Simulation summary

Within hybrid DFT (HSE06), CaMg2P2 [P-3m1] is found to have a calculated band gap of 2.09 eV.